First-principles data

r²SCAN gives Cu4Ag5 (Fmm2) a density of states within about 0.2 eV of the Fermi level of 0.252 states/eV per atom. PBEsol gives the (10-11) surface of Sn4CuPd2 (R-3m) (11.0-Å-thick slab) (remark: doubtful) a density of states within about 0.2 eV of the Fermi level of 0.351 states/eV per atom. r²SCAN+SOC gives the (1 0 1) surface of AlMo4Nb5 (P4/mmm) (9.5-Å-thick slab) a density of states within about 0.2 eV of the Fermi level of 0.920 states/eV per atom. r²SCAN+rVV10 gives the (11-20) surface of 1T-PdSe2 (P-3m1) (5.6 Å film) a density of states within about 0.2 eV of the Fermi level of 0.426 states/eV per atom. r²SCAN+D3(BJ) gives the (1 1 0) surface of AlZn3 (P4/mmm) (9.8-Å-thick slab) a density of states within about 0.2 eV of the Fermi level of 0.397 states/eV per atom. TASK gives the (1 0 0) surface of Co3Ti (I4/mmm) (7.1-Å-thick slab) (remark: doubtful) a density of states within about 0.2 eV of the Fermi level of 0.723 states/eV per atom, a spin polarisation near the Fermi level of -62.55 % and a largest spin moment on one atom of 1.969 μB. MVS gives the (1 0 0) surface of Bi2In8Au (C2/m) (8.5-Å-thick slab) a density of states within about 0.2 eV of the Fermi level of 0.451 states/eV per atom. HSE06 predicts that the (110) surface of Rh2ZnB (Cmcm) (13.9 Å film) has a density of states within about 0.2 eV of the Fermi level of 0.255 states/eV per atom. HSE06 gives Pd5HfSc4 (P4/mmm) a density of states within about 0.2 eV of the Fermi level of 0.525 states/eV per atom. HSE06 gives the (101) surface of Ti4Ru5Al (P4/mmm) (8.9 Å film) a density of states within about 0.2 eV of the Fermi level of 0.283 states/eV per atom. HSE06 gives the (0 1 0) surface of Sc6SeS5 (C2/m) (16.5-Å-thick slab) a density of states within about 0.2 eV of the Fermi level of 0.255 states/eV per atom. r²SCAN+SOC predicts that the (100) surface of HfCuSi2 (P4/nmm) (5.5 Å film) has a density of states within about 0.2 eV of the Fermi level of 0.504 states/eV per atom.